Simulation summary

Formula	Space group	Case	Method	Remark	Result
silver technetium iodide (Ag2TcI6)	R-3	atomically thin sheet, layer count 2	rev-vdW-DF2	doubtful: the average over energy may be far from the value at the Fermi level itself, and can even change the other way	average DOS within approximately ±0.2 eV of the Fermi level 1.014 states/eV per atom
Ti-Pt-Pd-Au compound TiPtPdAu	I-4m2	(100) surface plane, 7.9-Å-thick slab	hybrid DFT (HSE06)	-	average DOS within approximately ±0.2 eV of the Fermi level 0.636 states/eV per atom
Fe-Ir-Pd compound FeIr2Pd	R-3m	(11-20) surface plane, 8.1-Å-thick slab	vdW-DF	-	average DOS within approximately ±0.2 eV of the Fermi level 1.186 states/eV per atom; spin polarization P close to the Fermi level 2.11 %; maximum local spin moment 2.922 μB
Sc-Zr-Ga compound Sc2ZrGa2	P4/mbm	-	r²SCAN+SOC	-	average DOS within approximately ±0.2 eV of the Fermi level 1.141 states/eV per atom
Ag-In compound AgIn3	P-6m2	(11-20) surface plane, 9.7-Å-thick slab	DFT (r2SCAN)	doubtful	average DOS within approximately ±0.2 eV of the Fermi level 0.297 states/eV per atom
nickel iodide (NiI3)	R-3	atomically thin sheet, layer count 2	r²SCAN+D3(BJ)	doubtful: the cells may differ in a second way, such as a distortion that only some of them made, so their differences needn't come from the stated change	average DOS within approximately ±0.2 eV of the Fermi level 0.742 states/eV per atom
ordered Ge0.4Si0.6C	Imm2	atomically thin sheet, 1L	DFT (r2SCAN)	-	average DOS within approximately ±0.2 eV of the Fermi level 0.113 states/eV per atom
Mo-Pt compound MoPt3	Pmmm	-	MS-B86bl	-	average DOS within approximately ±0.2 eV of the Fermi level 0.692 states/eV per atom; mean Fermi speed 5.510 10⁵ m/s